InGaZnO4 with an amorphous structure, reaction Ga-O + NH3 → Ga-NH2 + H-O of one molecule with one Ga-O bond, local environment of one typical 1.84 Å bond: 4 O around the attacked Ga, 2 Ga and 1 Zn around the leaving O, whose remaining bonds make 111° and 113° with that bond / transition-state theory on r2SCAN+rVV10 (remark: not checked against measurements; a learned potential made the glass; other bonds change too; may be several orders of magnitude too high; the search is unsure in glasses with a metal; includes the molecule's move from another atom, where it may react more easily; the attacked bond doesn't fully break; no tunnelling or back reaction) / log10(k/s⁻¹) at 25 °C, with the molecule already next to the bond: -11.2
slab model of the orthorhombic Pca21 Hf0.5Zr0.5O2 (100) surface (free-standing, 6 cation layers), polarization on c, alternating Hf and Zr layers, (1×2) cell, bare surfaces, 2 Lu-for-Hf substitution and 1 O vacancy per 51 Å² cell, dopants in the middle layers / r2SCAN+rVV10 (remark: not checked against measurements; the k-mesh can miss a band edge; 4f levels left out) / IP (face with the higher vacuum level prior to doping): 7.46 eV / ionisation potential at the surface with the lower vacuum level before doping: 7.65 eV / EA on the side with the higher vacuum level before dopant incorporation: 3.40 eV / EA, face with the lower undoped vacuum level: 3.59 eV / computed VBM–CBM gap (counting any surface states): 4.1 eV
clean Cu(111) surface, O atom (bonded to C and Sn, and to 2 Cu of the surface) of intact adsorbed Sn(OMe)4, adsorbate coverage of 1.14 per nm² / PBEsol ΔSCF on r2SCAN+rVV10 geometries (remark: not checked against measurements; partly dissociated, with a bond stretched by over 18%) / core-level O 1s binding-energy shift (relative to O bonded to C and Sn in gaseous Sn(OMe)4, after adding the adsorbate-free surface's work function): -1.81 eV
an N dangling bond (backed by two Si and one Ga) with added F near the interface of Si3N4 on the polar faces of Al0.25Ga0.75N, 1.4 Å into the amorphous Si3N4 from interface 1, the metal face, (0001), of Al0.25Ga0.75N against Si3N4 / HISS (remark: one site in one model; a lower structure may be missing; the passivant doesn't stay bonded at the defect; the defect moves or rebonds away from this site; a nearby site is lower; a lower state of another sort isn't counted; the same calculation in HSE06 missed its lab check) / ε(0/-1) − E_VBM, Al0.25Ga0.75N: 1.35 eV
overall reaction Mo(PF3)6(g) + 2 SiH2I2(g) = MoSi2(s) + 6 PF3(g) + 4 HI(g) / optB88-vdW//rev-vdW-DF2 (remark: this method missed its lab check, putting depositions too far uphill) / Gibbs reaction energy at 200 °C, all gases at 1 bar each: -1.13 eV / Gibbs reaction energy at 300 °C, all gases at 1 bar each: -2.18 eV / Gibbs reaction energy at 400 °C, all gases at 1 bar each: -3.21 eV
β-Ga2O3 (space group C2/m, No. 12), nearest-neighbor Fe_{Ga}–N_{O} pair, charge +1, spin 5/2, on the Ga site with 6 O at a mean 2.00 Å and the O site with 3 Ga at a mean 1.87 Å, about Cs symmetry, nucleus: N with 1 O at 1.51 Å, 2 Ga at 1.96 Å and 1 Fe at 2.09 Å, part of the defect, 2.09 Å from the atom with the most spin / HSE06 hybrid DFT / a_iso(¹⁴N): 8.72 MHz / dipolar hyperfine coupling T of ¹⁴N (A∥ = A_iso + 2T): 1.33 MHz / quadrupolar coupling constant CQ for nitrogen-14: 8.23 MHz / EFG asymmetry parameter η: 0.06 / Voronoi spin population of the atom: 0.102 electrons / atomic s spin population ρs (PAW sphere): 0.014 electrons
unpassivated Cu2O(111) surface, etch step COF2(g) → COF (on 1 Cu and 1 O) + F (on 2 Cu), with the surface's Cu-Cu formed, and Cu-Cu, Cu-Cu, Cu-O and Cu-O parted (COF2 breaking its C-F bond), 1.24 nm² supercell / r2SCAN+rVV10 (remark: the reference surface relaxed to a lower form; the surface is metastable, as it has a lower form) / zero-point energy correction to the reaction energy, from separated reactants to product: 0.02 eV
the reaction CHCHCHCCH* → CHCCH* + C2H2* on Co/Si-terminated CoSi2(110) / RPBE//rev-vdW-DF2 / activation barrier relative to the adsorbed reactant: 1.80 eV
elementary step SiCl2* → SiCl* + Cl* on the Si termination of Mo3Si(110) at 14.8 nm⁻² F precoverage, supercell area of 1.35 nm² / r2SCAN+rVV10//rev-vdW-DF2 (remark: not checked against measurements; the surface itself rearranges; the layer rearranges into a lower form than its reference; the layer rearranges into a higher form than its reference, and a lower one may exist; the layer has a lower arrangement that the search missed; may include a further rebuilding of the surface) / energy change of the surface reaction, each species adsorbed on its own: 0.13 eV
4H-SiC, Hg_{Si}, 4H polytype, charge 0, spin 1, on the hexagonal site of Si, about Cs symmetry, nucleus: C with 3 Si at 1.84 to 1.85 Å and 1 Hg at 2.21 Å, with the most spin / r2SCAN on HSE06 geometries (remark: in a test radical the isotropic part was over 25% off the all-electron value) / A_iso(¹³C): 31.6 MHz / dipolar ¹³C hyperfine coupling constant T (A∥ = a_iso + 2T): 19.2 MHz
bare MgO(100), band of the antisymmetric deformation of CH3 bonded to Mg and Si (mixed with the antisymmetric deformation of CH3 bonded to N; antisymmetric deformation of CH3 bonded to Si; 3 modes per cell) at the reacting site after the step SiMe3(NMe2) → SiMe3* + NMe2*, 1.4 nm² cell / r2SCAN+rVV10 (remark: the product may have lower forms) / participation of the named motion in the band: 61 %
C-substituted BP (F-43m, 1.56% C occupancy on the P site, 6.7×10²⁰ cm⁻³), neutral dopants in a periodic supercell, undoped r2SCAN lattice parameters, without SOC / r2SCAN meta-GGA (remark: not checked against measurements) / EV − EF (undoped host with the same number of holes in jellium): 0.229 eV